DFT results

We ran r²SCAN on BaMnAl3 [Pm-3m] and found that its K<sub>0</sub> is 71 GPa.

We ran PBEsol on Fe7Co [P-6m2] and found that its K<sub>0</sub> is 321 GPa.

We ran PET-OMat-S (machine-learned potential) on La2YNi [P4mm] and found that its K<sub>0</sub> is 37 GPa.

When AlAs<sub>2</sub>Ga<sub>3</sub>P<sub>2</sub> [Fmm2] is calculated with GFN1-xTB (tight binding), the K<sub>0</sub> is 60 GPa.

We ran PET-MAD-S 1.6 (machine-learned potential) on Ta8Cd2C4AsP [Imm2] and found that its K<sub>0</sub> is 159 GPa.

We ran PBEsol on BC<sub>3</sub>Ca<sub>4</sub>Ru<sub>4</sub> [I4mm] and found that its K<sub>0</sub> is 57 GPa.

When Hf2Ta2V3C7 [R3m] is calculated with MACE-MPA-0 (machine-learned potential), the K<sub>0</sub> is 306 GPa.

We ran PET-MAD-S 1.6 (machine-learned potential) on Ba<sub>3</sub>CaTe<sub>4</sub> [Cmmm] and found that its K<sub>0</sub> is 33 GPa.

When AuO<sub>2</sub>Rh [P6<sub>3</sub>/mmc] is calculated with PBEsol, the K<sub>0</sub> is 193 GPa.

When SrCaGe [P-62m] is calculated with PET-MAD-S 1.6 (machine-learned potential), the K<sub>0</sub> is 35 GPa.

We ran r²SCAN on Fe<sub>2</sub>GaNi [P4/mmm] and found that its K<sub>0</sub> is 162 GPa.

We ran PET-OMat-S (machine-learned potential) on Fe4Co7Pt3 [P4mm] and found that its K<sub>0</sub> is 183 GPa.